Computed values

* (110) 180° domain wall in tetragonal BaTiO₃, in-plane strain η1 = η2 = -0.5% (Voigt), polar axis along 3: PBEsol (remark: the same calculation in r2SCAN+rVV10 missed its lab check) domain wall width 2ξ from a tanh fit 3.2 Å
* the 180° domain wall on (110) in tetragonal PbTiO3, held at its room-temperature lattice: r2SCAN+rVV10 (remark: this method missed its lab check) domain wall width 2ξ from a tanh fit 2.8 Å